Calculated properties

1. Ca₂HfO₄ (space group Pbam, no. 55): r²SCAN formation energy -3.5 eV per atom
2. TaPt2 (space group Immm): r²SCAN formation energy -0.8 eV per atom
3. Mg2ZnAs2 (space group P3m1): r²SCAN+rVV10 formation energy -0.6 eV per atom
4. Bi₃TaO₇ (space group P1̄, no. 2): r²SCAN formation energy -1.9 eV per atom
5. LaB2O4Cl (space group P-1): r²SCAN formation energy -3.0 eV per atom
6. Ti₄SnN₃ (space group P6₃/mmc, no. 194): r²SCAN formation energy -1.5 eV per atom
7. Cs₃W₂N₅ (space group I4₁, no. 80): r²SCAN formation energy -0.6 eV per atom
8. CoGa₆Sn₂ (space group P6̄2m, no. 189): r²SCAN formation energy 0.0 eV per atom